First-principles data

* distorted cubic TaN(100) without adsorbates, surface Ta atom (bonded to 5 N, and to F of the adsorbate; 0.7 Å below the adsorbate-free surface's top heavy atom; one of 3 alike) beside intact adsorbed SiF4, adsorption density 0.65 nm⁻²: RPBE ΔSCF on r²SCAN+rVV10 geometries (remark: its lab check passed, but had no case like this; the thin slab distorts; the surface is metastable, as it has a lower form; partly dissociated, with a bond stretched by over 18%; the slab is probably too thin, so it may be 0.4 eV off) Ta 4f7/2 CLS relative to the substrate component -0.01 eV